DFT results

FeSi-type ruthenium monosilicide [P213]; r2SCAN; bulk over shear modulus: 1.96; longitudinal sound speed: 6.74 km/s; transverse sound speed: 3.72 km/s; mean sound speed: 4.14 km/s; Debye temperature: 524 K; minimum lattice thermal conductivity: 1.4 W/(m K)
Pt8GeSi2 [C2/m]; r2SCAN (remark: metallic, and in good metals electrons carry most of the heat); bulk over shear modulus: 3.74; longitudinal sound speed: 4.23 km/s; transverse sound speed: 1.88 km/s; mean sound speed: 2.12 km/s; Debye temperature: 250 K; minimum lattice thermal conductivity: 0.69 W/(m K)
SrCu2F8 [I-4]; r2SCAN; bulk over shear modulus: 3.70; longitudinal sound speed: 3.39 km/s; transverse sound speed: 1.51 km/s; mean sound speed: 1.71 km/s; Debye temperature: 216 K; minimum lattice thermal conductivity: 0.65 W/(m K)
C6H8N10O10 [P-1]; r2SCAN+rVV10; bulk over shear modulus: 1.96; longitudinal sound speed: 4.51 km/s; transverse sound speed: 2.48 km/s; mean sound speed: 2.77 km/s; Debye temperature: 387 K; minimum lattice thermal conductivity: 1.2 W/(m K)